Compound & Symmetry & Method & Remark & Highest phonon wavenumber at q = 0 (without LO–TO splitting) [1/cm] \\
\hline
SnPbS$_{2}$ & P4/mmm & PBEsol & without LO-TO splitting & 134 \\
RbTlInNbTe4 & I222 & PBEsol & without LO-TO splitting & 267 \\
Nb4VC2N3 & P-6m2 & PBEsol & without LO-TO splitting & 681 \\
Cs$_{2}$SiH$_{6}$ & Fm-3m & PBEsol & without LO-TO splitting & 1745 \\